{"formula": "LiCa₃AlAs₂Se₂", "sg": "P2₁/c", "xc": "r2SCAN+rVV10", "mass per unit volume [g/cm3]": 3.69, "cohesive energy per atom [eV per atom]": 4.24}
{"formula": "AgNiF₃", "sg": "Pnma", "xc": "r2SCAN meta-GGA", "mass per unit volume [g/cm3]": 6.17, "formation energy with respect to competing phases [meV atom⁻¹]": -9, "cohesive energy per atom [eV per atom]": 3.87}